Simulation summary

Crystal & System & Functional & Remark & Change in enthalpy on reaction, ΔH, at 298 K [eV] \\
\hline
the reaction Ru(cymene)(chd)(g) + 5/2 CH3OH(g) → Ru(s) + 8 C2H4(g) + 5/2 CO(g) & chd: 1,3-cyclohexadiene, cymene: p-cymene & CCSD(T) with measured sublimation enthalpies & - & 5.35 \\
reaction MoO2I2(g) + H2O(g) → Mo(s) + 3/2 O2(g) + 2 HI(g) & - & ωB97M-V with measured sublimation enthalpies & this method missed its lab check & 6.19 \\